DFT results

With LAK on r2SCAN geometries, we obtain for an O atom (neighbours Ga at 1.80 Å (which has 4 O), Zn at 1.86 Å (3 O), Zn at 1.91 Å (4 O); 2.9 Å from the defect) at interstitial H (charge 0; as H on metal; nearest metals Zn at 1.7 Å, Zn at 2.8 Å, Ga at 3.2 Å, Ga at 3.3 Å and Ga at 3.4 Å) in amorphous gallium zinc oxide with an atomic Ga:Zn ratio of 2:1 (remark: a learned potential made the glass; this form is never the stable one in HSE06) a spin-up minus spin-down s-electron count in the atomic PAW sphere of 0.001 electrons and a p spin population ρp inside the atom's PAW sphere of 0.047 electrons.
Calculations on the fourth intermediate in the aqueous cleavage of the Si-O bond of Si(OSiH3)2(OH)-OSiH3 (a cluster model of SiO2) by NH3 (3 further explicit waters, etchant at 1 mol/L, associative path; at this point: adduct) with ωB97M-V/SMD//B3LYP-D4 yield a Si-O Wiberg bond order (bond to the leaving group) of 0.30, an IAO net charge q(Si) of the central atom of 1.80 e, a q_IAO(leaving O) of -0.84 e and a Wiberg bond index of the newly formed Si–N bond of 0.43.
With TASK on r2SCAN geometries, we obtain for β-Ga2O3:W (C2/m, [W] = 6.3×10²⁰ cm⁻³, on 1.67% of Ga sites) (periodic array of neutral dopants, site beside 6 O, at the undoped r2SCAN lattice, site symmetry m, no spin-orbit coupling) (remark: not checked against measurements) an EV(doped) − EV(undoped) with the host cores aligned of -0.011 eV, an unfolded spectral weight of the valence band maximum of 99 %, a VBM weight on W of 0.0 %, an exchange splitting of the valence band maximum (minority minus majority spin) of 0.007 eV, an EC(doped) − EC(undoped) with the host cores aligned of 0.050 eV and a band-unfolding weight of the CBM state of 93 %.
Calculations on the reaction O-HfBr3* + NH3 → O-HfBr2(NH2)* + HBr (co-reactant's ligand exchange; following O-H* + HfBr4 → O-HfBr3* + HBr; the grafted Hf is bonded to one O and one OH of the surface) on OH-terminated α-cristobalite SiO2(101), 4.9 single SiOH/nm² (1.63 nm² cell) with RPBE//r2SCAN+rVV10 (remark: not checked against measurements) yield a binding energy before reaction (negative if bound) of -0.74 eV, an energy of the separated products relative to the separated reactants of 0.87 eV, a reaction energy at the most stable site found, from separated reactants to separated products of 0.66 eV, a reaction energy from separated reactants to adsorbed products, before desorption of 0.64 eV and a desorption energy of the volatile product of 0.23 eV.
With RPBE//rev-vdW-DF2, we obtain for RuH2(PF3)3 adsorbed on Ru(0001) precovered with 5.7 CO per nm² (1.59 nm² cell) (remark: the same calculation in rev-vdW-DF2 missed its lab check on clean surfaces; an adsorbed state may be short-lived) a change in adsorbate binding energy from the clean surface (positive = weakened, negative = strengthened) of 1.18 eV.
Calculations on a Ga atom (bonded to 4 O; 3.79 Å from the defect) at interstitial H (charge +1; as a hydroxyl; nearest metals Zn at 2.4 Å, Zn at 2.4 Å, In at 2.7 Å, In at 3.4 Å and Ga at 3.5 Å) in amorphous multicomponent oxide with In, Ga and Zn cations in a mole ratio of 2:2:1 with HSE06 on r2SCAN geometries (remark: such values missed their lab check; a learned potential made the glass) yield a ⁷¹Ga quadrupolar coupling constant C_Q of -20.5 MHz.
With r²SCAN, we obtain for an O atom (bonded to 2 Ga and 2 Zn; 3.98 Å from the defect) at interstitial H (charge -1; as a hydroxyl; nearest metals Zn at 2.5 Å, In at 2.5 Å, Zn at 2.6 Å, Zn at 2.6 Å and In at 2.7 Å) in amorphous multicomponent oxide with In, Ga and Zn cations in a mole ratio of 1:1:4 (remark: not checked against measurements; a learned potential made the glass; it may ionize in a larger cell; metals trap two of the electrons, and in HSE06 such forms are almost never as stable as charge +1; includes a lasting rearrangement of the glass; without the cell's charged background, about 0.2 eV higher per unit of positive charge; with the core hole its sign may differ) an initial-state contribution to the O 1s binding energy shift from the average over O atoms in the defect-free film of 0.12 eV and an initial-state chemical shift of the O 1s XPS binding energy from the same atom's defect-free value of -0.44 eV.
Calculations on a defect pair of silicon on the aluminum site and nitrogen on the oxygen site in corundum (Al2O3) (charge 0, C1 symmetry) with PBEsol at r2SCAN's lattice yield a Si–N bond length at the defect of 1.727 Å.
Calculations on a Si dangling bond (backed by three Si) with added H near the interface of nitrided SiO2 on Si(001) (1.4 Å into the Si from interface 1) with HISS (remark: one site in one model; a lower structure may be missing; the same calculation in HSE06 missed its lab check) yield a ΔE_pass (molecular H2 reference, EF at Si midgap, negative if exothermic) of -1.26 eV.
Calculations on the reaction cyclo[C(CHC)CHCHCHCH]* → CHCHCHCHCCHC* on Ir(111) with optB88-vdW//rev-vdW-DF2 (remark: the same calculation in rev-vdW-DF2 missed its lab check) yield an ETS − EIS, with the adsorbed reactant as initial state of 1.28 eV.
With rev-vdW-DF2, we obtain for an ordered monolayer of the amine C8H19N (R-NH2 → RNH2*, R = octyl) on pristine (100) facet of Cu (3.94 molecules per nm², 1 per cell) (remark: this kind of calculation missed its lab check; such changes were mostly too negative) a work function change upon coating of -2.38 eV.
Calculations on gaseous CF2Cl2⁻ (doublet, much stretched, anion of: dichlorodifluoromethane) with ωB97X-D3(BJ) yield a C-F distance (min.) of 1.342 Å and a C-Cl distance (min.) of 1.818 Å.
With harmonic transition-state theory on optB88-vdW//rev-vdW-DF2, we obtain for CH3CH(CH3)CH3* → CH3CH(CH2)CH3* + H* on Al/Co-terminated CoAl(110) (remark: the same calculation in rev-vdW-DF2 missed its lab check on barriers) a log10 k_fwd (s⁻¹) at 200 °C of 4.9, a log10 k_fwd (s⁻¹) at 300 °C of 6.2, a log10 k_fwd (s⁻¹) at 400 °C of 7.1, a lg(k_rev/s⁻¹) at 300 °C, site-normalised, unit coverages of 5.4 and a log10 of the probability of reaction per surface impingement from the gas at 300 °C of -4.8.
Calculations on an isolated pair of neutral Ne and Rb atoms (lowest electronic state found, relative to the separate atoms) with scalar-relativistic LDA (remark: not checked against measurements) yield a potential energy of interaction with the atoms 0.5 Å apart of 776.3 eV, a potential energy of interaction with the atoms 0.6 Å apart of 455.6 eV, a potential energy of interaction with the atoms 0.7 Å apart of 268.7 eV, a potential energy of interaction with the atoms 0.8 Å apart of 161.0 eV, a potential energy of interaction with the atoms 0.9 Å apart of 100.6 eV and a potential energy of interaction with the atoms 1 Å apart of 65.85 eV.
Calculations on a phosphorus–gallium divacancy in cubic GaP (charge -3, spin 1/2, about Cs symmetry, nucleus: Ga with 3 P at 2.39 to 2.41 Å, with the most spin) with DD-PBE0 on HSE06 geometries (remark: the isotropic part lacks core polarization) yield a ⁶⁹Ga isotropic hyperfine coupling of 2231 MHz and a Ga-69 dipolar hyperfine constant A_dip (A∥ = A_iso + 2A_dip) of 67.7 MHz.
Calculations on the gas-phase dissociative ionization e⁻ + RhCp(CO)2 → RhCp(CO)⁺ + CO + 2 e⁻ with ωB97M-V//ωB97X-D3(BJ) (remark: not checked against measurements; far from the other functionals) yield a thermochemical threshold at 0 K of 8.87 eV.
With r²SCAN, we obtain for an O atom (bonded to 2 In, 1 Ga and 1 Zn; 2.01 Å from the defect) at interstitial H (charge +1; as a hydroxyl; nearest metals Zn at 2.2 Å, In at 2.5 Å, In at 2.6 Å, Ga at 2.6 Å and In at 2.7 Å) in InGaZnO4 in the amorphous state (remark: such values missed their lab check; a learned potential made the glass) a ¹⁷O quadrupole coupling constant (C_Q) of 4.36 MHz and a quadrupolar asymmetry of 0.40.
Calculations on one Sb atom on free-standing monolayer GaS with one S vacancy in the upper face (where it lands from above) with r2SCAN+rVV10 yield a net Bader charge of Sb of -0.11 e, a site-projected moment of Sb (Hirshfeld scheme) of 0.46 Bohr magnetons, a total spin magnetic moment of 1 Bohr magnetons and a shortest antimony–gallium distance of 2.64 Å.
Calculations on the ligand transfer F* + BCl3 → Cl* + BFCl2, which hands Cl to a top Zr atom (originally bonded to 5 F and 3 O) on fluorinated monoclinic ZrO2(-111), with 18.0 F per nm² (1.33 nm² cell) with transition-state theory on ωB97M-V//r2SCAN+rVV10 (remark: r2SCAN+rVV10 missed its lab check on barriers; a higher saddle may lie on the way; the starting site has a lower form; the surface is metastable, as it has a lower form) yield a common logarithm of the reaction frequency per free site in s⁻¹ at 150 °C, gas supplied at 1 Torr of 1.4, a common logarithm of the reaction frequency per free site in s⁻¹ at 250 °C, gas supplied at 1 Torr of 1.3, a common logarithm of the reaction frequency per free site in s⁻¹ at 350 °C, gas supplied at 1 Torr of 1.3, a common logarithm of the elementary-step rate constant in s⁻¹ at 150 °C, referenced to the adsorbed state of 7.1, a common logarithm of the elementary-step rate constant in s⁻¹ at 250 °C, referenced to the adsorbed state of 7.9 and a common logarithm of the elementary-step rate constant in s⁻¹ at 350 °C, referenced to the adsorbed state of 8.5.
With r2SCAN+rVV10, we obtain for the reaction Ru(tmm)(CO)3 → C7H5O3Ru* + H* (by C-H scission; Ru(tmm)(CO)3 = tricarbonyl(trimethylenemethane)ruthenium) at a full inhibitor layer of acetylacetone (enol) (bound by Hacac → C5H7O2* + ½ H2; 3.3 per nm²) on bare Mo(110) (1.54 nm² cell) a dTS(C–H), reacting atoms of 1.42 Å, a dTS(H–Mo), reacting atoms of 1.88 Å and a dTS(C–Mo), reacting atoms of 2.38 Å.
Calculations on the process AsOI(g) + e⁻ → AsO(g) + I⁺(g) + 2e⁻ with r2SCAN-D4//ωB97X-D3(BJ) (remark: not checked against measurements) yield a thermochemical threshold at 0 K of 12.72 eV.
With a collision-limit estimate on ωB97M-V//PBE0-D3(BJ), we obtain for the gas-phase reaction Hf(NHtBu)4 → Hf(NHtBu)3 + NHtBu (remark: not checked against measurements) an upper limit of log10 k∞ (k∞ in s⁻¹) at 200 °C of -26.2, an upper limit of log10 k∞ (k∞ in s⁻¹) at 300 °C of -18.0 and an upper limit of log10 k∞ (k∞ in s⁻¹) at 400 °C of -12.2.
With transition-state theory on optB88-vdW//r2SCAN+rVV10, we obtain for bis(acetylacetonato)dioxomolybdenum adsorbed on amorphous TiO2 film surface with an areal OH density of 4.1/nm² (1.46 nm² cell, gas at 10 Pa) (remark: not checked against measurements; a lower, reacted state exists; one patch of a glass that a learned potential made) a log10 θeq of the intact molecule at 250 °C, neglecting reactions of -0.1.
With ωB97M-V/SMD//B3LYP-D4, we obtain for the silicon nitride cluster model Si(NH2)2(OH)-NH2 in the second intermediate state of its Si–N bond-breaking reaction with H3PO4 in water (3 further explicit waters, etchant at 1 mol/L, associative path; at this point: adduct) a Si-N Wiberg bond order (bond to the leaving group) of 0.46, an IAO net charge q(Si) of the central atom of 1.80 e and a q_IAO(leaving N) of -0.77 e.